Q: What does GGA-PBE give for a (010)-oriented surface of sinoite (disilicon dinitride oxide) (11.1 Å film)?
A: The surface energy is 1.99 J/m².

Task: estimate the LDA result for the (100) surface of Li2HfO3 in C2/m (4.7 Å film).
Answer: surface energy 0.75 J/m²

Task: estimate the GGA-PBEsol result for the (0001) D019 NbCo3 surface (8.3 Å film) (remark: doubtful: it includes the strain energy of another functional's geometry).
Answer: surface energy 2.99 J/m²

Task: estimate the MACE-MPA-0 (machine-learned potential) result for the (11-20) HfMoN2 surface in P-6m2 (8.8 Å film).
Answer: surface energy 1.49 J/m²

Task: estimate the PET-OMat-S (machine-learned potential) result for the (010) GaAlAsSb surface in Cm (6.3 Å film).
Answer: surface energy 0.50 J/m²

Q: What does GGA-PBE give for the (010) Nb3V2N5 surface in Amm2 (7.1 Å film) (remark: doubtful: it includes the strain energy of another functional's geometry)?
A: The surface energy is 2.99 J/m².

Task: estimate the PBE+D3(BJ) result for the (010) GaAl2N3 surface in Imm2 (9.4 Å film).
Answer: surface energy 2.70 J/m²

Q: What does GGA-PBEsol give for the (110) Fe5Co2Ni3 surface in P2/m (8.5 Å film)?
A: The surface energy is 2.86 J/m².

Task: estimate the GGA-PBE result for the (001) surface of HfPdSi in Pnma (3.8 Å film).
Answer: surface energy 2.14 J/m²

Task: estimate the LDA result for a (311)-oriented surface of nickel diarsenide (NiAs2) in Fm-3m (8.8 Å film).
Answer: surface energy 1.17 J/m²

Q: What does PBE+D3 give for the (010) surface of Bi3SbSeTe5 in Cm (4.3 Å film) (remark: doubtful: it includes the strain energy of another functional's geometry)?
A: The surface energy is 0.36 J/m².

Q: What does GGA-PBEsol give for the (10-10) surface of Hf2TaC3 in P-3m1 (5.6 Å film)?
A: The surface energy is 3.88 J/m².

Task: estimate the GGA-PBE result for the (010) surface of MgZnO2 in Cmmm (3.9 Å film) (remark: doubtful: it includes the strain energy of another functional's geometry).
Answer: surface energy 3.18 J/m²

Q: What does SevenNet-0 (machine-learned potential) give for the (11-20) MoRu surface in P-6m2 (6.9 Å film)?
A: The surface energy is 3.05 J/m².

Q: What does PW91 give for the (010) AlBN2 surface in Pmc2_1 (5.0 Å film) (remark: doubtful: it includes the strain energy of another functional's geometry)?
A: The surface energy is 2.63 J/m².

In experiments on Al2O3 (phase not stated), the mean surface energy is 0.905 J/m² (face).
Task: estimate the MACE-MPA-0 (machine-learned potential) result for the (001) theta-aluminum oxide surface (10.9 Å film).
Answer: surface energy 1.35 J/m²

In the lab, SiO2 (amorphous) shows a mean surface energy of 0.259 J/m² (296 K, surface enthalpy, dried precipitated silica gel, heat of solution calorimetry).
Task: estimate the GGA-PBE result for the (110) surface of stishovite (SiO2) in P42/mnm (14.8 Å film) (remark: doubtful: it includes the strain energy of another functional's geometry).
Answer: surface energy 1.09 J/m²

Task: estimate the WC result for the (0001) CoIr2 surface in P-3m1 (6.4 Å film) (remark: doubtful: it includes the strain energy of another functional's geometry).
Answer: surface energy 2.19 J/m²

Q: What does MACE-MPA-0 (machine-learned potential) give for the (110) TiTaNbC3 surface in I4mm (6.7 Å film)?
A: The surface energy is 1.96 J/m².

Task: estimate the PET-OMat-S (machine-learned potential) result for the (0001) TaGeSi surface in P3_212 (11.1 Å film).
Answer: surface energy 1.67 J/m²

Task: estimate the GGA-PBE result for the (100) surface of TiSnO4 in I-4m2 (3.8 Å film) (remark: doubtful: it includes the strain energy of another functional's geometry).
Answer: surface energy 0.55 J/m²

Task: estimate the PBE+D3 result for the (110) thortveitite-type indium disilicate surface (5.2 Å film) (remark: doubtful: it includes the strain energy of another functional's geometry).
Answer: surface energy 1.16 J/m²

Task: estimate the PBE+D3(BJ) result for the (100) KLaC2O6 surface in Pmn2_1 (7.7 Å film) (remark: doubtful: it includes the strain energy of another functional's geometry).
Answer: surface energy 0.91 J/m²

Q: What does CHGNet 0.3.0 (machine-learned potential) give for a (001)-oriented surface of magnesium metasilicate (MgSiO3) in Pnma (4.8 Å film)?
A: The surface energy is 0.84 J/m².